Relaxed structures from a DFT study of these cases:
- N on O's site near the interface of amorphous HfO2 on amorphous InGaZn4O7
- N on O's site with added H near the interface of amorphous HfO2 on amorphous InGaZn4O7

They can include metastable forms and reference structures, such as a clean host or a free molecule. Learned potentials proposed many of the starting structures, and made any amorphous part.

A periodic cell (Ga11Hf40In11NO156Zn44, charge +5), relaxed in r2SCAN:
263
Lattice="11 0 0 0 11 0 0 0 26.5684" pbc="T T T"
O 4.424 8.572 0.124
O 2.949 6.474 0.634
O 10.945 7.135 0.591
In 1.547 2.479 0.834
O 6.802 8.988 0.905
O 9.719 9.529 0.852
Zn 0.197 10.785 1.026
Zn 7.316 7.098 1.077
O 6.148 5.546 1.285
Zn 2.818 8.364 1.33
O 1.373 4.448 1.432
Zn 5.828 1.747 1.47
O 1.805 9.901 1.638
In 7.998 10.538 1.57
O 5.107 10.931 1.592
Zn 4.385 5.953 1.933
O 10.852 1.564 1.986
Zn 10.136 7.99 2.178
O 7.741 1.432 2.306
Zn 3.288 10.949 2.309
O 2.604 1.767 2.491
O 5.287 3.252 2.536
Zn 5.585 9.127 2.461
O 8.844 4.067 2.573
Zn 6.874 4.277 2.605
Ga 9.277 2.312 2.738
O 8.402 7.253 2.734
O 4.273 7.814 2.791
Zn 1.482 5.177 3.156
O 3.416 5.451 3.648
O 6.99 9.948 3.646
Zn 0.929 1.719 3.701
In 3.672 3.173 3.723
O 0.074 6.348 3.796
In 8.925 5.642 3.991
O 10.203 9.062 3.95
O 3.839 10.471 4.219
O 1.659 3.449 4.353
Ga 3.694 7.162 4.422
Zn 8.137 8.632 4.438
Zn 5.659 0.067 4.491
O 9.855 1.754 4.495
O 6.988 4.768 4.544
O 2.138 8.215 4.684
Ga 0.331 7.855 4.828
Zn 10.015 10.821 4.797
O 4.982 1.93 4.974
O 1.077 0.196 5.166
Ga 2.528 9.941 5.316
Zn 6.382 3.19 5.37
Zn 0.716 4.594 5.611
O 8.067 7.107 5.586
O 9.766 4.809 5.75
O 4.85 7.276 5.841
Zn 6.365 6.001 5.984
Zn 9.406 2.911 6.092
O 8.808 10.149 6.207
O 1.956 5.7 6.637
O 5.798 10.712 6.648
Ga 0.931 1.317 6.679
Zn 4.409 1.368 6.682
O 5.26 4.319 6.718
O 0.033 7.898 6.659
O 7.644 2.218 6.752
Ga 7.62 0.317 6.939
O 0.315 2.999 6.86
Zn 5.109 8.805 6.979
Zn 3.562 4.888 7.134
In 9.255 6.431 7.133
O 2.892 9.299 7.084
O 2.626 1.01 7.365
Zn 1.899 7.465 7.536
Zn 10.161 9.415 7.603
O 10.629 0.491 7.729
O 7.422 5.437 7.934
Zn 0.903 4.333 8.217
In 6.406 3.581 8.391
O 5.033 1.982 8.456
O 10.544 5.597 8.521
Ga 2.432 10.462 8.533
O 5.956 8.299 8.719
O 7.535 0.013 8.806
O 2.711 4.121 8.839
Zn 5.593 0.177 8.864
O 9.126 7.947 8.857
O 3.01 7.236 9.181
O 0.74 9.64 9.156
Zn 3.205 2.31 9.288
Ga 0.117 0.574 9.489
O 4.006 10.383 9.525
In 6.644 6.385 9.621
O 0.102 2.939 9.754
O 1.883 0.89 9.89
Zn 4.328 8.457 9.904
O 5.272 4.827 9.978
Ga 9.968 6.496 9.973
In 7.637 9.172 9.96
Zn 7.943 1.172 10.416
O 7.221 2.941 10.426
In 3.205 5.547 10.373
N 10.71 3.786 10.559
O 9.812 0.446 10.741
O 8.45 5.834 10.831
O 0.325 6.869 11.148
In 0.19 8.949 11.094
O 3.893 2.145 11.176
O 6.628 7.74 11.235
Zn 5.442 3.342 11.39
O 7.062 10.764 11.443
O 9.155 8.721 11.461
In 3.402 0.084 11.564
O 10.131 3.328 11.602
Zn 8.228 4.111 11.644
O 4.343 9.141 11.81
O 2.139 4.646 11.964
O 3.971 6.594 12.141
O 1.693 9.9 12.121
Zn 10.375 1.429 12.304
Zn 2.419 2.778 12.287
Zn 8.312 7.13 12.444
Zn 2.747 8.248 12.603
Zn 8.625 10.187 12.593
Ga 5.336 7.766 12.654
Zn 0.679 5.742 12.841
O 1.055 1.626 13.084
Zn 6.15 0.025 13.179
O 5.102 4.003 13.2
O 4.266 0.486 13.491
O 8.232 4.023 13.541
Zn 3.482 5.171 13.457
O 9.104 0.88 13.66
O 6.642 6.893 13.681
O 9.63 6.558 13.79
O 1.612 7.308 13.762
O 6.519 1.842 13.932
O 10.305 9.682 13.851
Zn 1.014 10.763 13.893
Zn 6.49 4.943 14.087
O 7.272 9.664 14.172
O 2.886 2.936 14.272
O 0.189 4.435 14.297
Ga 8.205 2.308 14.383
Zn 10.857 7.935 14.419
O 4.538 8.352 14.601
Hf 4.758 2.385 14.732
Hf 1.033 2.749 14.999
O 2.132 9.813 15.135
Zn 4.054 10.29 15.091
Hf 9.45 5.126 15.221
O 3.131 5.707 15.249
Hf 8.981 10.253 15.333
Hf 6.658 7.988 15.466
O 0.596 0.945 15.72
O 9.39 3.001 15.685
O 7.454 5.301 15.735
Hf 2.628 7.662 15.694
O 8.568 8.275 16.009
O 4.8 0.908 16.149
O 5.023 3.863 16.098
O 7.915 0.785 16.232
O 0.699 7.704 16.222
O 1.796 3.421 16.744
O 10.309 9.863 16.73
O 5.988 9.437 16.779
O 5.749 6.891 16.925
Hf 3.349 4.749 17.012
Hf 1.322 10.44 17.043
O 9.761 5.903 17.059
O 3.072 9.156 17.232
Hf 8.976 2.11 17.511
Hf 6.565 5.017 17.548
Hf 6.053 0.342 17.597
O 3.182 6.697 17.573
Hf 10.203 7.89 17.561
O 2.166 0.886 18.074
O 7.484 3.289 18.081
Hf 4.686 8.232 18.051
O 10.337 3.528 18.228
O 10.452 0.961 18.356
O 4.819 4.622 18.519
Hf 1.056 2.43 18.56
O 0.506 9.277 18.736
O 7.785 0.693 18.772
O 7.722 6.06 18.843
O 8.787 8.744 18.878
O 5.051 10.131 18.903
O 2.32 4.081 19.145
O 5.332 1.723 19.192
Hf 9.545 5.156 19.24
O 0.176 6.623 19.173
Hf 9.467 10.615 19.62
O 5.599 7.577 19.776
Hf 4.246 3.438 20.083
Hf 1.643 5.653 20.341
Hf 7.682 7.764 20.292
Hf 7.24 2.099 20.437
O 8.654 3.669 20.418
Hf 4.449 0.139 20.496
O 0.679 2.138 20.536
Hf 1.247 8.947 20.544
O 2.697 7.491 20.617
O 2.5 10.484 20.561
O 9.031 1.171 20.862
O 10.871 4.719 20.868
O 8.963 6.469 21.004
O 3.394 1.844 21.052
O 5.939 3.59 21.092
O 10.935 10.451 21.076
O 8.409 9.581 21.239
O 3.472 4.949 21.303
O 6.229 0.594 21.41
Hf 10.044 2.79 21.628
Hf 4.689 7.449 21.654
O 4.724 9.547 21.793
Hf 1.651 0.899 21.863
O 0.017 7.965 22.034
O 6.708 8.078 22.149
O 1.363 5.866 22.432
O 7.771 2.556 22.646
O 5.764 5.958 22.563
Hf 10.1 5.979 22.616
Hf 6.553 10.095 22.742
Hf 9.91 9.891 22.85
O 1.633 3.092 22.889
O 1.654 9.669 22.917
O 10.871 1.152 22.99
Hf 6.517 4.145 23.026
Hf 2.855 4.529 23.226
O 10.236 3.966 23.285
O 3.59 7.38 23.355
O 8.222 5.492 23.494
Hf 1.548 7.68 23.501
O 4.61 3.485 23.635
O 8.287 10.876 23.569
O 2.585 0.9 23.684
O 8.913 8.2 23.713
Hf 7.098 7.136 24.075
O 5.719 0.591 24.199
O 10.956 6.723 24.542
O 6.05 8.923 24.502
Hf 0.439 2.485 24.558
Hf 7.722 1.5 24.672
O 10.812 9.671 24.713
O 2.439 5.711 24.841
Hf 4.096 1.856 24.862
Hf 1.881 10.434 24.912
O 7.177 3.565 24.995
Zn 9.091 4.146 25.005
O 9.507 2.066 25.165
O 5.61 6.075 25.18
O 2.166 8.442 25.299
Hf 3.937 7.141 25.44
O 2.373 2.942 25.475
Hf 9.854 8.128 25.668
O 3.654 0.023 25.808
O 10.937 4.124 25.788
O 8.168 7.072 25.887
O 0.869 0.877 26.007
Hf 5.536 10.172 26.097
O 7.237 0.397 26.318
Zn 5.892 4.379 26.273
O 5.105 2.58 26.398
Hf 1.077 5.661 26.414

A periodic cell (Ga11Hf40In11NO156Zn44, charge +5), relaxed in r2SCAN:
263
Lattice="11 0 0 0 11 0 0 0 26.5684" pbc="T T T"
O 4.446 8.568 0.095
O 2.974 6.456 0.639
O 10.964 7.133 0.614
In 1.611 2.476 0.811
O 6.85 8.965 0.877
O 9.752 9.537 0.863
Zn 0.233 10.79 1.029
Zn 7.38 7.084 1.104
O 6.215 5.526 1.29
Zn 2.862 8.361 1.326
Zn 5.888 1.752 1.436
O 1.394 4.434 1.431
O 1.855 9.908 1.621
In 8.021 10.54 1.568
O 5.183 10.928 1.561
Zn 4.446 5.939 1.911
O 10.915 1.567 1.99
Zn 10.163 8.045 2.184
O 7.811 1.441 2.315
Zn 3.358 10.957 2.253
O 2.691 1.783 2.458
O 5.378 3.237 2.542
Zn 5.643 9.126 2.453
O 8.925 4.067 2.641
Zn 6.956 4.279 2.626
O 4.332 7.802 2.75
Ga 9.347 2.307 2.774
O 8.486 7.232 2.768
Zn 1.59 5.142 3.145
O 3.501 5.436 3.648
O 7.092 9.928 3.599
Zn 1.022 1.721 3.658
In 3.772 3.142 3.745
O 0.202 6.241 3.957
O 10.303 9.051 3.986
In 9.009 5.64 4.062
O 3.973 10.462 4.135
Zn 5.786 0.115 4.438
O 1.76 3.417 4.402
Ga 3.783 7.161 4.391
O 9.963 1.772 4.532
Zn 8.223 8.655 4.486
O 7.051 4.811 4.561
O 2.231 8.222 4.674
Ga 0.431 7.841 4.852
Zn 10.125 10.838 4.85
O 5.074 1.963 5.021
O 1.232 0.23 5.109
Ga 2.666 9.96 5.251
Zn 6.461 3.233 5.402
Zn 0.788 4.654 5.581
O 8.19 7.128 5.645
O 4.936 7.3 5.799
O 9.828 4.816 5.863
Zn 6.464 6.06 5.998
Zn 9.539 2.895 6.167
O 8.886 10.186 6.237
O 5.953 10.728 6.476
Ga 1.15 1.437 6.558
O 2.026 5.721 6.708
O 0.143 7.901 6.688
Zn 4.674 1.264 6.77
O 7.737 2.268 6.789
O 5.391 4.396 6.789
O 0.484 3.083 6.928
Zn 5.255 8.892 6.863
Ga 7.671 0.34 7.007
O 3.055 9.356 7.027
Zn 3.675 4.947 7.122
In 9.375 6.454 7.219
O 2.802 1.079 7.326
O 10.774 0.605 7.533
Zn 2.038 7.555 7.531
Zn 10.31 9.504 7.553
O 7.58 5.473 8.028
Zn 0.998 4.508 8.202
In 6.609 3.594 8.394
O 5.196 2.021 8.521
O 6.152 8.287 8.489
Ga 2.587 10.531 8.47
O 10.622 5.66 8.742
O 7.607 0.138 8.855
O 2.761 4.147 8.87
O 9.301 8.143 8.887
O 0.923 9.758 9.015
O 3.163 7.249 9.146
Zn 3.334 2.348 9.196
Ga 0.227 0.873 9.261
Zn 5.743 0.522 9.594
In 6.661 6.461 9.614
O 4.097 10.449 9.564
O 10.524 2.894 9.709
O 1.954 1.053 9.82
Zn 4.475 8.523 9.831
In 7.589 9.258 9.821
O 5.379 4.844 9.999
Ga 10.083 6.789 10.042
In 3.34 5.547 10.321
O 9.982 0.326 10.486
O 7.361 3.003 10.453
Zn 8.132 1.221 10.7
N 10.413 3.332 10.866
O 8.527 6.088 10.867
In 10.98 9.41 10.883
O 6.129 8.019 10.997
O 3.972 2.163 11.149
O 0.459 7.414 11.132
O 6.695 10.931 11.279
Zn 5.576 3.352 11.371
Zn 8.536 4.228 11.47
O 8.946 8.877 11.464
In 3.282 0.103 11.563
O 0.172 2.844 11.754
O 3.688 9.048 11.81
O 2.016 4.816 11.952
Zn 2.549 3.009 12.105
O 3.956 6.513 12.123
Zn 2.285 7.754 12.065
O 1.187 10.763 12.19
Zn 10.65 0.942 12.292
Zn 8.336 7.258 12.512
Ga 5.09 7.902 12.637
O 8.847 1.233 12.742
Zn 8.479 10.237 12.702
Zn 6.159 0.137 13.183
O 5.049 3.955 13.184
Zn 0.651 5.601 13.21
O 4.251 0.437 13.441
O 8.284 4.118 13.38
O 6.612 7.013 13.409
Zn 3.51 5.195 13.469
O 1.548 7.268 13.744
Zn 6.524 5.02 13.826
O 9.69 6.595 13.762
O 10.144 9.832 13.908
O 2.595 2.658 14.012
O 6.546 1.874 14.07
O 7.246 9.733 14.15
Zn 1.009 10.563 14.116
Ga 8.325 2.408 14.229
Zn 10.832 8.036 14.395
O 10.967 4.329 14.516
O 4.608 8.266 14.534
Hf 4.678 2.297 14.667
Zn 4.071 10.181 15.008
O 2.212 9.534 15.117
Hf 0.921 2.655 15.158
O 3.018 5.56 15.243
O 9.813 1.831 15.301
Hf 9.273 5.231 15.281
Hf 6.56 7.797 15.444
O 7.275 5.804 15.499
Hf 8.861 10.148 15.528
O 1.178 0.755 15.618
Hf 2.571 7.535 15.698
O 8.164 3.603 16.01
O 4.946 3.763 16.021
O 4.715 0.805 16.089
O 8.493 8.261 16.052
O 0.654 7.521 16.169
O 7.697 0.561 16.36
O 10.461 9.784 16.639
O 1.769 3.316 16.766
O 5.913 9.271 16.806
O 5.584 6.733 16.916
Hf 3.332 4.671 17.076
O 9.666 5.923 17.095
Hf 1.453 10.339 17.12
Hf 8.826 2.074 17.322
Hf 6.616 4.779 17.339
O 3.039 9.024 17.278
Hf 5.953 0.222 17.598
O 3.077 6.579 17.611
Hf 10.261 7.853 17.605
O 10.23 3.484 18.11
Hf 4.653 8.094 18.092
O 2.092 0.847 18.195
O 10.342 0.937 18.243
O 7.329 3.056 18.298
O 4.866 4.484 18.446
Hf 0.922 2.369 18.609
O 7.636 5.869 18.737
O 0.541 9.223 18.747
O 7.681 0.537 18.812
O 8.803 8.697 18.859
O 4.973 10.015 18.938
O 2.295 4.038 19.112
O 0.16 6.576 19.142
O 5.217 1.622 19.162
Hf 9.487 5.109 19.216
Hf 9.4 10.618 19.611
O 5.604 7.483 19.794
Hf 4.225 3.377 20.057
Hf 7.22 2.081 20.306
Hf 1.631 5.616 20.33
Hf 7.659 7.735 20.266
O 8.622 3.674 20.44
Hf 4.431 0.103 20.509
O 0.591 2.108 20.55
O 2.686 7.46 20.613
Hf 1.236 8.93 20.586
O 2.479 10.457 20.618
O 8.99 1.168 20.824
O 10.848 4.693 20.858
O 8.941 6.44 20.94
O 3.357 1.82 21.054
O 5.91 3.51 21.084
O 10.889 10.423 21.067
O 8.352 9.559 21.22
O 3.447 4.892 21.282
O 6.213 0.586 21.39
Hf 9.947 2.775 21.675
Hf 4.693 7.419 21.67
O 4.741 9.503 21.805
Hf 1.627 0.902 21.875
O 0.001 7.912 22.032
O 6.72 8.02 22.136
O 1.36 5.828 22.425
O 5.734 5.916 22.589
Hf 10.089 5.96 22.582
O 7.851 2.56 22.666
Hf 6.597 10.068 22.684
O 1.628 3.043 22.88
O 1.581 9.628 22.927
Hf 9.935 9.869 22.876
O 10.854 1.124 23.015
Hf 6.522 4.106 22.988
Hf 2.85 4.483 23.221
O 10.249 3.969 23.308
O 8.219 5.487 23.442
O 3.584 7.372 23.362
Hf 1.543 7.629 23.512
O 4.616 3.457 23.617
O 8.308 10.868 23.55
O 2.612 0.844 23.667
O 8.917 8.194 23.723
Hf 7.106 7.112 24.087
O 5.747 0.591 24.197
O 6.096 8.92 24.474
Hf 0.433 2.479 24.568
O 10.951 6.702 24.55
Hf 7.743 1.489 24.657
O 10.801 9.674 24.747
Hf 4.122 1.826 24.844
O 2.433 5.694 24.831
Hf 1.891 10.412 24.918
O 7.181 3.562 24.977
Zn 9.093 4.146 25.013
O 9.514 2.065 25.193
O 5.62 6.079 25.206
O 2.157 8.417 25.304
O 2.386 2.934 25.435
Hf 3.939 7.122 25.441
Hf 9.863 8.109 25.679
O 3.675 0.002 25.803
O 10.947 4.118 25.804
O 8.198 7.018 25.888
O 0.898 0.872 26.005
Hf 5.576 10.157 26.07
O 7.263 0.4 26.317
Zn 5.916 4.371 26.272
O 5.1 2.582 26.39
Hf 1.085 5.656 26.419

A periodic cell (Ga11Hf40In11NO156Zn44, charge +4, net moment 1 μB), relaxed in r2SCAN:
263
Lattice="11 0 0 0 11 0 0 0 26.5684" pbc="T T T"
O 4.397 8.589 0.077
O 2.91 6.499 0.606
O 10.902 7.16 0.599
In 1.504 2.562 0.758
O 6.748 9.016 0.932
O 9.665 9.556 0.886
Zn 0.107 10.854 1.004
Zn 7.268 7.141 1.117
O 6.107 5.582 1.297
Zn 2.788 8.406 1.29
O 1.32 4.504 1.388
O 1.799 9.993 1.414
Zn 5.798 1.804 1.454
O 5.101 10.985 1.538
In 7.942 10.575 1.595
O 10.805 1.635 1.943
Zn 4.342 6.011 1.918
Zn 3.251 0.049 2.161
Zn 10.079 7.998 2.195
O 7.71 1.503 2.271
O 2.559 1.858 2.422
O 5.266 3.291 2.549
Zn 5.516 9.212 2.494
O 8.815 4.158 2.608
Zn 6.843 4.336 2.637
Ga 9.237 2.396 2.704
O 8.337 7.301 2.789
O 4.209 7.872 2.752
Zn 1.412 5.245 3.113
O 3.354 5.514 3.615
O 6.956 10.02 3.645
Zn 0.887 1.813 3.654
In 3.619 3.246 3.701
O 0.023 6.454 3.724
O 10.157 9.155 3.923
O 3.838 10.577 4.05
In 8.9 5.716 4.069
O 1.596 3.539 4.3
Ga 3.622 7.223 4.395
Zn 5.627 0.18 4.487
O 9.832 1.863 4.453
Zn 8.096 8.696 4.465
O 6.955 4.843 4.561
O 2.093 8.322 4.591
Zn 9.997 10.932 4.702
Ga 0.301 7.941 4.793
O 4.902 2.065 5.021
O 1.1 0.287 5.119
Ga 2.573 10.029 5.202
Zn 6.263 3.345 5.474
Zn 0.737 4.67 5.619
O 8.025 7.188 5.667
O 9.789 4.941 5.831
O 4.816 7.38 5.764
Zn 6.324 6.145 5.921
Zn 9.373 3.028 6.052
O 8.811 10.376 6.146
O 10.908 7.956 6.572
O 5.806 10.818 6.574
Ga 0.956 1.334 6.662
Zn 4.376 1.389 6.708
O 1.931 5.752 6.687
O 7.625 2.348 6.763
O 0.266 2.988 6.807
Ga 7.573 0.443 6.93
O 5.322 4.596 6.872
O 3.112 9.572 6.917
Zn 5.049 8.894 6.958
In 9.259 6.588 7.279
Zn 3.651 5.334 7.433
O 2.612 1.163 7.46
Zn 10.078 9.541 7.495
O 10.876 0.366 7.852
Zn 1.472 7.327 7.854
Zn 0.947 4.296 8.138
O 7.672 5.38 8.16
In 6.46 3.607 8.43
O 5.064 2.025 8.456
Ga 2.393 10.44 8.459
O 10.847 5.875 8.555
O 5.987 8.279 8.664
O 9.159 8.306 8.714
O 7.496 0.088 8.79
Zn 5.568 0.21 8.882
O 2.694 4.08 8.903
O 1.175 9.056 8.903
O 3.272 6.904 8.979
Zn 3.193 2.26 9.264
Ga 0.073 1.063 9.538
O 10.849 2.996 9.509
O 3.997 10.342 9.463
In 6.691 6.364 9.673
Zn 4.308 8.375 9.75
O 1.832 0.761 9.921
In 7.649 9.179 9.909
O 5.341 4.779 10.054
Ga 10.306 5.77 10.278
Zn 7.969 1.132 10.446
O 7.21 2.874 10.476
In 3.265 5.405 10.453
N 10.713 3.795 10.582
O 9.851 0.459 10.737
In 0.102 8.789 10.657
O 8.576 5.754 10.914
O 3.864 2.053 11.162
O 0.504 6.752 11.247
O 6.665 7.723 11.232
Zn 5.441 3.223 11.403
O 9.2 8.685 11.432
O 7.12 10.699 11.464
In 3.381 10.955 11.508
O 10.124 3.256 11.634
Zn 8.22 4.008 11.689
O 4.275 9.01 11.686
O 1.591 9.714 11.901
O 2.194 4.522 12.071
O 3.974 6.514 12.166
Zn 10.372 1.404 12.363
Zn 2.439 2.632 12.356
Zn 8.362 7.118 12.415
Zn 2.623 8.07 12.357
Ga 5.309 7.753 12.647
Zn 8.695 10.114 12.604
Zn 0.802 5.672 12.979
O 1.039 1.495 13.24
O 5.142 3.921 13.216
Zn 6.176 10.936 13.184
O 4.287 0.386 13.433
Zn 3.551 5.084 13.497
O 8.214 3.999 13.592
O 6.641 6.87 13.637
Zn 1.026 10.52 13.624
O 9.121 0.841 13.723
O 9.65 6.512 13.8
O 1.667 7.308 13.792
O 6.532 1.754 13.941
O 10.28 9.64 13.9
Zn 6.5 4.943 14.082
O 7.298 9.579 14.187
O 2.93 2.826 14.304
Ga 8.197 2.272 14.402
O 0.245 4.428 14.422
Zn 10.871 7.893 14.402
O 4.574 8.338 14.57
Hf 4.808 2.351 14.773
Hf 1.077 2.724 15.059
O 2.059 9.967 15.107
Zn 4.038 10.255 15.07
Hf 9.45 5.107 15.248
O 3.22 5.698 15.261
Hf 8.962 10.192 15.377
Hf 6.721 7.867 15.472
Hf 2.686 7.641 15.645
O 9.322 3.015 15.699
O 7.455 5.499 15.722
O 5.109 3.851 16.103
O 8.616 8.232 16.058
O 4.831 0.853 16.155
O 0.749 7.694 16.192
O 7.924 0.729 16.291
O 0.538 1.272 16.284
O 1.952 3.446 16.739
O 10.368 9.882 16.731
O 6.105 9.366 16.824
O 5.687 6.846 16.916
Hf 3.427 4.786 17.058
O 9.803 5.883 17.075
O 3.203 9.179 17.059
Hf 1.382 10.42 17.052
Hf 9.038 2.069 17.525
Hf 6.595 5.006 17.545
Hf 6.087 0.294 17.6
O 3.158 6.725 17.597
Hf 10.287 7.875 17.565
O 7.578 3.335 18.001
Hf 4.713 8.22 18.038
O 2.289 0.757 18.203
O 10.399 3.498 18.196
Hf 1.11 2.319 18.413
O 10.41 0.912 18.527
O 4.868 4.612 18.555
O 0.738 9.14 18.627
O 7.762 0.739 18.832
O 7.748 6.064 18.827
O 8.898 8.719 18.945
O 5.053 10.109 18.894
O 2.353 4.03 19.129
O 5.332 1.716 19.219
Hf 9.57 5.111 19.203
O 0.188 6.6 19.191
Hf 9.364 10.645 19.71
O 5.617 7.563 19.778
Hf 4.232 3.382 20.095
Hf 7.699 7.72 20.292
O 8.707 3.597 20.391
Hf 1.667 5.579 20.352
Hf 4.45 0.101 20.499
O 0.754 2.062 20.456
Hf 7.225 2.106 20.539
Hf 1.222 8.868 20.503
O 2.519 10.37 20.637
O 2.693 7.427 20.663
O 10.893 4.683 20.834
O 9.006 1.156 21.002
O 8.951 6.4 21.007
O 10.921 10.373 21.032
O 3.418 1.779 21.106
O 5.93 3.627 21.092
O 8.35 9.57 21.29
O 6.224 0.544 21.413
O 3.41 4.83 21.36
Hf 10.179 2.754 21.551
Hf 4.686 7.445 21.659
O 4.763 9.515 21.794
Hf 1.656 0.829 21.855
O 0.004 7.906 22.027
O 6.729 8.013 22.151
O 1.336 5.804 22.455
Hf 10.085 5.937 22.611
O 5.7 5.953 22.587
O 7.596 2.521 22.689
Hf 6.619 10.035 22.713
O 1.493 3.015 22.784
Hf 9.957 9.897 22.891
O 10.852 1.081 22.966
O 1.499 9.671 22.99
Hf 6.442 4.153 23.07
O 10.17 3.92 23.233
Hf 2.75 4.405 23.281
O 3.587 7.482 23.367
O 8.203 5.489 23.522
Hf 1.542 7.641 23.491
O 4.562 3.453 23.618
O 8.298 10.879 23.581
O 2.555 0.858 23.699
O 8.904 8.225 23.742
Hf 7.096 7.134 24.107
O 5.696 0.591 24.216
Hf 0.37 2.46 24.515
O 10.924 6.734 24.548
O 6.077 8.928 24.492
Hf 7.681 1.497 24.648
Hf 4.081 1.816 24.842
O 2.414 5.747 24.8
O 10.738 9.756 24.814
O 7.135 3.569 25.035
Zn 9.052 4.144 25.001
Hf 1.835 10.419 24.976
O 9.468 2.079 25.156
O 5.591 6.069 25.185
O 2.337 3.023 25.306
O 2.09 8.415 25.31
Hf 3.922 7.146 25.417
O 10.922 4.143 25.739
Hf 9.818 8.159 25.693
O 3.631 0.028 25.821
O 8.134 7.102 25.926
O 0.854 0.956 25.999
Hf 5.532 10.183 26.082
O 7.224 0.405 26.312
Zn 5.85 4.388 26.307
O 5 2.617 26.403
Hf 1.036 5.719 26.368
